Calculated properties

| Compound | Case | Functional | Distance between the Si and Br atoms that become bonded in the reaction [angstrom] | Si–Br Mayer BO (bond made in the reaction) |
|---|---|---|---|---|
| the reactant complex of the gas-phase ligand exchange ScHBr2 + SiH4 → ScH2Br + SiH3Br | singlet | ωB97X-D3(BJ) | 3.59 | 0.03 |